{"formula": "Fm-3m scandium antimonide (100)/P4mm barium titanate (100) junction", "xc": "r²SCAN+rVV10", "minimum atom–atom distance between film and substrate [Å]": 2.38, "interface dipole Δ [eV]": 0.0214}
{"formula": "Fm-3m LiF(100) on P4/nmm BaZrN2(001)", "xc": "r²SCAN+rVV10", "work of interfacial separation [J/m²]": 0.493, "minimum atom–atom distance between film and substrate [Å]": 2.18, "interface dipole Δ [eV]": 1.36}
{"formula": "interface between nickel(001) and zircon-type yttrium phosphate (100)", "xc": "r²SCAN+rVV10", "equilibrium interface separation deq [Å]": 1.94}
{"formula": "I4/mmm Sr4As2O(101) on I4/mmm Sr4P2O(101), fit 3", "xc": "r²SCAN+rVV10 with HSE06 band edges", "valence band step from the substrate to the film [eV]": 0.204, "conduction band step from the substrate to the film [eV]": 0.0468}
{"formula": "I41/amd BaCu2O2(100)/C2/c tin niobate (100) junction", "xc": "r²SCAN+rVV10", "work of interfacial separation [J/m²]": 0.846, "minimum atom–atom distance between film and substrate [Å]": 1.87, "interface dipole Δ [eV]": -0.452}
{"formula": "Laves phase Ti2Ni3Si", "xc": "DFT (r2SCAN)", "first-stage gravimetric Al uptake capacity [%]": 9.0}
{"formula": "Im-3m Cs(110) on I41/amd Mo2N(101), fit 4", "xc": "r²SCAN+rVV10", "work of interfacial separation [J/m²]": 0.965, "minimum atom–atom distance between film and substrate [Å]": 3.05, "V_CPD [eV]": -1.77}
{"formula": "Fm-3m calcium(100)/Fm-3m barium oxide (100) junction", "xc": "r²SCAN+rVV10", "remark": "this method failed a lab check: work of separation", "work of interfacial separation [J/m²]": 1.05}
{"formula": "GeSi4C5", "sg": "#36", "xc": "r²SCAN+rVV10", "total magnetic moment per atom [μ_B/atom]": 0.00}
{"formula": "Fm-3m gold(100)/P21/c Ag2SiS3(001) junction", "xc": "r²SCAN+rVV10", "minimum atom–atom distance between film and substrate [Å]": 2.67, "interface dipole Δ [eV]": 0.373}
{"formula": "P42/mnm CoF2(100) on Fd-3m Si(111), fit 3", "xc": "r²SCAN+rVV10 with HSE06 band edges", "valence band step from the substrate to the film [eV]": -2.42, "conduction band step from the substrate to the film [eV]": 1.43}
{"formula": "P42/mnm magnesium fluoride (110) on P63/mmc gallium(II) sulfide (0001), coincidence cell 2", "xc": "r²SCAN+rVV10 with HSE06 band edges", "valence band step from the substrate to the film [eV]": -5.36, "conduction band step from the substrate to the film [eV]": 1.99}